{"compound": "trigonal In₄Ga₂Se₅S", "space_group": "#156", "system": "-2.4% uniaxial strain along [1-100]", "method": "PET-MAD-S 1.6+D3(BJ) (machine-learned potential)", "mean atomic volume [Å³ per atom]": 26.8}
{"compound": "CsHgInF6", "space_group": "P312", "method": "r2SCAN", "mean atomic volume [Å³ per atom]": 21.5}
{"compound": "orthorhombic Ti₅Ga₆", "space_group": "#65", "method": "PBEsol", "mean atomic volume [Å³ per atom]": 15.5}
{"compound": "rhombohedral ordered Ta₀.₅Nb₀.₅Mo₆", "space_group": "#148", "method": "PBEsol", "mean atomic volume [Å³ per atom]": 15.6}
{"compound": "hexagonal Hf₄AuGeC₂", "space_group": "#187", "system": "+3% biaxial strain in the (0001) plane", "method": "r2SCAN", "mean atomic volume [Å³ per atom]": 16.7}
{"compound": "In5GaP6", "space_group": "P3m1", "system": "+1% biaxial strain in the (0001) plane", "method": "PET-OMat-S (machine-learned potential)", "mean atomic volume [Å³ per atom]": 25.9}
{"compound": "tetragonal Ca₂CrO₃Br", "space_group": "#129", "method": "HSE06+D3(BJ)", "remark": "not the ground state", "mean atomic volume [Å³ per atom]": 14.6}
{"compound": "tetragonal Fe₄PtMn₄", "space_group": "#139", "method": "r2SCAN", "mean atomic volume [Å³ per atom]": 14.0}